First-principles data

Crystal & System & Method & Result \\
\hline
intermediate in the aqueous cleavage of the Si-F bond of Si(SiH3)3-F (a cluster model of silicon after a halogen's etch) by water (helped by F⁻) & 3 further explicit waters, etchant at 1 mol/L, associative path; at this point: adduct & ωB97M-V/SMD//B3LYP-D4 & Si-F WBO (bond to leaving group) 0.36; charge of the central Si in Knizia's intrinsic atomic orbital scheme 0.59 e; IAO atomic charge on the departing F atom -0.69 e; WBI(Si–O, new bond) 0.44 \\
second intermediate in the aqueous cleavage of the Si-F bond of Si(OSiH3)3-F (a cluster model of fluorinated SiO2) by water (helped by F⁻) & 3 further explicit waters, etchant at 1 mol/L, associative path; at this point: adduct & ωB97M-V/SMD//B3LYP-D4 & Si-F WBO (bond to leaving group) 0.48; charge of the central Si in Knizia's intrinsic atomic orbital scheme 1.90 e; IAO atomic charge on the departing F atom -0.65 e \\
third transition state in the aqueous cleavage of the Si-F bond of Si(OSiH3)(OH)2-F (a cluster model of fluorinated SiO2) by acid hydrolysis with H3O⁺ & 3 further explicit waters, etchant at 1 mol/L, associative path; at this point: Si-F breaks and H transfer & ωB97M-V/SMD//B3LYP-D4 & Si-F WBO (bond to leaving group) 0.21; charge of the central Si in Knizia's intrinsic atomic orbital scheme 1.93 e; IAO atomic charge on the departing F atom -0.57 e \\
the third transition state in the aqueous cleavage of the Si-F bond of SiH3-F by water & 3 further explicit waters, in pure water, associative path; at this point: Si-F breaks and 2 H transfers & ωB97M-V/SMD//B3LYP-D4 & Si-F WBO (bond to leaving group) 0.33; charge of the central Si in Knizia's intrinsic atomic orbital scheme 1.04 e; IAO atomic charge on the departing F atom -0.66 e \\
the second intermediate in the aqueous cleavage of the Si-F bond of SiH3-F by water & 3 further explicit waters, in pure water, associative path; at this point: adduct & ωB97M-V/SMD//B3LYP-D4 & Si-F WBO (bond to leaving group) 0.42; charge of the central Si in Knizia's intrinsic atomic orbital scheme 1.07 e; IAO atomic charge on the departing F atom -0.70 e; WBI(Si–O, new bond) 0.46 \\
first transition state in the aqueous cleavage of the Si-F bond of Si(SiH3)3-F (a cluster model of silicon after a halogen's etch) by H3PO4 & 3 further explicit waters, etchant at 1 mol/L, associative path; at this point: Si-O forms and H transfer & ωB97M-V/SMD//B3LYP-D4 & Si-F WBO (bond to leaving group) 0.50; charge of the central Si in Knizia's intrinsic atomic orbital scheme 0.51 e; IAO atomic charge on the departing F atom -0.61 e; Si-O WBO (bond being formed) 0.13 \\
transition state in the aqueous cleavage of the Si-F bond of Si(SiH3)3-F (a cluster model of silicon after a halogen's etch) by acid hydrolysis with H3O⁺ & no further explicit waters, etchant at 1 mol/L, direct path with no adduct; at this point: Si-O forms, Si-F breaks and H transfer & ωB97M-V/SMD//B3LYP-D4 & Si-F WBO (bond to leaving group) 0.14; charge of the central Si in Knizia's intrinsic atomic orbital scheme 0.35 e; IAO atomic charge on the departing F atom -0.50 e; Si-O WBO (bond being formed) 0.12 \\
the first intermediate in the aqueous cleavage of the Si-F bond of Si(OSiH3)2(OH)-F (a cluster model of fluorinated SiO2) by water & 3 further explicit waters, in pure water, associative path; at this point: adduct & ωB97M-V/SMD//B3LYP-D4 & Si-F WBO (bond to leaving group) 0.49; charge of the central Si in Knizia's intrinsic atomic orbital scheme 1.92 e; IAO atomic charge on the departing F atom -0.63 e \\
second transition state in the aqueous cleavage of the Si-F bond of Si(OSiH3)3-F (a cluster model of fluorinated SiO2) by H3PO4 & 3 further explicit waters, etchant at 1 mol/L, associative path; at this point: Si-F breaks and H transfer & ωB97M-V/SMD//B3LYP-D4 & Si-F WBO (bond to leaving group) 0.25; charge of the central Si in Knizia's intrinsic atomic orbital scheme 1.90 e; IAO atomic charge on the departing F atom -0.59 e \\
third transition state in the aqueous cleavage of the Si-F bond of Si(OSiH3)2(OH)-F (a cluster model of fluorinated SiO2) by water (helped by HF) & 3 further explicit waters, etchant at 1 mol/L, associative path; at this point: Si-F breaks and H transfer & ωB97M-V/SMD//B3LYP-D4 & Si-F WBO (bond to leaving group) 0.24; charge of the central Si in Knizia's intrinsic atomic orbital scheme 1.90 e; IAO atomic charge on the departing F atom -0.61 e \\
the third transition state in the aqueous cleavage of the Si-F bond of Si(OH)2F-F by water & 3 further explicit waters, in pure water, associative path; at this point: Si-F breaks and 2 H transfers & ωB97M-V/SMD//B3LYP-D4 & Si-F WBO (bond to leaving group) 0.18; charge of the central Si in Knizia's intrinsic atomic orbital scheme 1.98 e; IAO atomic charge on the departing F atom -0.64 e \\
the intermediate in the aqueous cleavage of the Si-F bond of Si(OSiH3)3-F (a cluster model of fluorinated SiO2) by HO2⁻ (keeping its O-O bond) & 3 further explicit waters, etchant at 1 mol/L, associative path; at this point: adduct & ωB97M-V/SMD//B3LYP-D4 & Si-F WBO (bond to leaving group) 0.44; charge of the central Si in Knizia's intrinsic atomic orbital scheme 1.89 e; IAO atomic charge on the departing F atom -0.62 e \\